Simulation summary

HSE06 hybrid DFT gives the (11-20) surface of Si4CGe3 [P3m1] (3.7 Å film) a calculated band gap of 1.16 eV. HSE06 hybrid DFT gives a (10-10) film of Fe₃Al (~9 Å slab cut parallel to {10-10} of the hexagonal parent structure, with Ni occupying the outermost Fe sites) a calculated band gap of 0.00 eV. HSE06 hybrid DFT gives the (010) facet of Hg₃S₂Se [Cc, #9] (slab thickness = 12.7 Å) a calculated band gap of 1.11 eV. HSE06 hybrid DFT predicts that HfTiPd₂Cu₂Al₂ [P-4m2, #115] has a calculated band gap of 0.00 eV. HSE06 hybrid DFT gives the (11-20) facet of Mg₂Zn₃S₃Te₂ [R3m, #160] (slab thickness = 8.2 Å) a calculated band gap of 3.03 eV. MS0 gives the (11-20) facet of Pb₂STe [R3m, #160] (slab thickness = 10.6 Å) a calculated band gap of 1.35 eV. HISS gives Ta₄CoAl [P4/mcc, #124] a calculated band gap of 0.00 eV. OFR2 predicts that AgAl [P4/mmm] has a calculated band gap of 0.00 eV.